DFT results

BaPt₂Sb₂ in No. 12, neutral vacancy on the Sb sublattice (4-fold site), vs. pure elements, 40 atoms/cell / SevenNet-l3i5 (machine-learned potential) / defect formation energy 1.1 eV